Simulation summary

InGa4Sb5 (Cm) | HSE | calculated direct gap Eg,dir: 0.570 eV
Ga2Al4N3As3 (P3m1) | MACE-MPA-0 (machine-learned potential) (remark: without LO-TO splitting) | highest phonon wavenumber at q = 0 (without LO–TO splitting): 707 1/cm